First-principles data

According to r2SCAN+rVV10, Pbcn-phase HfO2 with Ca substituting 3.12% of the cations, compensated by O vacancies at 1.56% of O sites (clamped to the polar phase's (111) plane at +3% biaxial strain, in its own lowest orientation, one quasi-random Hf31CaO63 cell) (remark: not checked against measurements) has an energy relative to the polar Pca21 film of 38.7 meV per formula unit.

At the HSE06 on r2SCAN+rVV10 geometries level, antipolar orthorhombic Pbca Hf0.5Zr0.5O2 (clamped to the polar phase's (111) plane at +2% biaxial strain, in its own lowest orientation, one quasi-random Hf16Zr16O64 cell) (remark: not checked against measurements) shows an energy relative to the polar Pca21 film of 1.1 meV per formula unit.

According to HSE06 on r2SCAN+rVV10 geometries, HfO2 + 3.12 at.% Mg (cation basis), orthorhombic Pbca, antipolar, with 1.56% of O sites empty to balance the dopant charge (clamped to the polar phase's (001) plane at +1% biaxial strain, in its own lowest orientation, one quasi-random Hf31MgO63 cell) (remark: not checked against measurements) has an energy relative to the polar Pca21 film of -10.6 meV per formula unit.

According to r²SCAN, polar orthorhombic (Pca21) HfO2 (clamped to the polar phase's (101) plane at -2% biaxial strain, in its own lowest orientation) (remark: not checked against measurements) has an energy relative to the polar Pca21 film of 0.0 meV per formula unit.

According to LDA, Sr-substituted polar orthorhombic HfO2 with Sr on 3.12% of cation sites and 1.56% of the O sites vacant to compensate it (clamped to the polar phase's (111) plane at +1% biaxial strain, in its own lowest orientation, one quasi-random Hf31SrO63 cell) (remark: not checked against measurements) has an energy relative to the polar Pca21 film of 0.0 meV per formula unit.

According to HSE06 on r2SCAN+rVV10 geometries, polar orthorhombic (Pca21) ZrO2 with Ti on 6.25% of the cation sites (clamped to the polar phase's (111) plane at -1% biaxial strain, in its own lowest orientation, one quasi-random Zr30Ti2O64 cell) (remark: not checked against measurements) has an energy relative to the polar Pca21 film of 0.0 meV per formula unit.

At the PBEsol level, aluminum-doped tetragonal ZrO2 (space group P42/nmc) with Al on 6.25% of its cation sites and compensating vacancies on 1.56% of its O sites (clamped to the polar phase's (111) plane at 0% biaxial strain, in its own lowest orientation, one quasi-random Zr30Al2O63 cell) (remark: the same calculation in r2SCAN+rVV10 missed its lab check) shows an energy relative to the polar Pca21 film of 2.6 meV per formula unit.

According to PBEsol, ZrO2 + 3.12 at.% Mg (cation basis), orthorhombic Pbca, antipolar, with 1.56% of O sites empty to balance the dopant charge (clamped to the polar phase's (111) plane at +1% biaxial strain, in its own lowest orientation, one quasi-random Zr31MgO63 cell) (remark: not checked against measurements) has an energy relative to the polar Pca21 film of -2.3 meV per formula unit.